Simulation summary

According to DFT (PBEsol), a (100)-oriented SrCuAsF surface (P4/nmm) (t_film = 10.2 Å) has a work function of 3.59 eV.
At the DFT (PBEsol) level, a (11-20)-oriented PdNi5 surface (P-6m2) (t_film = 3.8 Å) shows a work function of 4.67 eV.
At the HSE06 hybrid DFT level, a (100)-oriented Cu5Ge surface (C2/m) (t_film = 7.6 Å) shows a work function of 4.05 eV.
According to HSE06 hybrid DFT, a (100)-oriented Rh3Cu surface (I4/mmm) (t_film = 9.3 Å) has a work function of 4.99 eV.
At the r²SCAN+SOC level, the (10-10) surface of PtB (P-3m1) (10.6 Å film) shows a work function of 5.43 eV.
At the HSE06 hybrid DFT level, the (100) surface of ZrCoSi (Pnma) (9.6 Å film) shows a work function of 4.80 eV.
At the r2SCAN meta-GGA level, a (11-20)-oriented HfAuAl surface (P-6m2) (t_film = 8.8 Å) shows a work function of 4.66 eV.
According to DFT (PBEsol), a slab model of the (001) surface of PdNi (parent-cubic {311} orientation, thickness of about 9 Å, with replacement of the outermost palladium by cobalt) has a work function of 4.82 eV.
According to DFT (PBEsol), a (010)-oriented Ag5Al surface (Cmmm) (t_film = 18.1 Å) has a work function of 4.35 eV.
At the WC level, a slab model of the (110) surface of ordered In0.5Ga0.5Bi (around 13 Å in thickness, indices relative to the ordered structure's axes, outermost Bi exchanged for As) shows a work function of 4.18 eV.
At the r2SCAN meta-GGA level, the (110) surface of Sr3Mg2Al4 (C2/m) (8.8 Å film) shows a work function of 3.03 eV.
According to HSE06 hybrid DFT, a slab model of the (0001) surface of Zr3In (~10 Å thick) has a work function of 4.04 eV.